First-principles data

## copper (Fm-3m), brittle cleavage along a (100) sheet of Rh solutes occupying Cu lattice sites, Rh areal density 3.92 nm⁻², i.e. 1 per 4 in-plane primitive cells, uncharged cell, interlayer spacing 1.79 Å at the cut
r2SCAN meta-GGA results
remark: not checked against measurements
change in the rigid work of separation per Rh atom (from the pure crystal's): 0.39 eV
peak traction (in rigid separation): 25.5 GPa
relative change in the peak traction (from the pure crystal's): 8.3 %